* trinickel silicide (Pm-3m), dissolved Nb, chemical-potential range limited by precipitation of the pure elements or by vacancies forming spontaneously, without other compounds as competing phases: r2SCAN (remark: this method missed its lab check; this route is in doubt) equilibrium activation energy Q for diffusion via Ni vacancies in the Ni-rich limit, measured from its lowest-energy site 4.18 eV, equilibrium activation energy for diffusion by the Ni vacancy mechanism, relative to its most stable site (Si-rich limit) 1.70 eV